Calculations on the intermediate in the aqueous cleavage of the Si-C bond of Si(OH)3-CH2Si(OH)3 (a cluster model of SiC or SiCO) by HF2⁻ (3 further explicit waters, etchant at 1 mol/L, associative path; at this point: adduct) with B3LYP-D4/C-PCM yield a length of the Si–C bond to the leaving group of 1.876 Å, an internuclear separation R(Si–F) of the new bond of 1.790 Å and a new bond–leaving group bond angle of 92 °.
With B3LYP-D4/C-PCM, we obtain for the first transition state in the aqueous cleavage of the Si-C bond of Si(CH3)(OH)2-CH3 (a cluster model of a low-k organosilicate) by acid hydrolysis with H3O⁺ (3 further explicit waters, etchant at 1 mol/L, dissociative path; at this point: Si-C breaks and H transfer) a length of the Si–C bond to the leaving group of 2.009 Å and an abs(ν_imag) of 944 cm-1.
Calculations on the intermediate in the aqueous cleavage of the Si-C bond of Si(OH)F2-CH3 (a cluster model of a low-k organosilicate) by NH2O⁻ (3 further explicit waters, etchant at 1 mol/L, associative path; at this point: adduct) with B3LYP-D4/C-PCM yield a length of the Si–C bond to the leaving group of 1.926 Å.
With B3LYP-D4/C-PCM, we obtain for the intermediate in the aqueous cleavage of the Si-C bond of Si(OH)3-C6H5 (a cluster model of a low-k film, as made or after a plasma) by HF2⁻ (3 further explicit waters, etchant at 1 mol/L, associative path; at this point: adduct) a length of the Si–C bond to the leaving group of 1.876 Å, an internuclear separation R(Si–F) of the new bond of 1.754 Å and a new bond–leaving group bond angle of 92 °.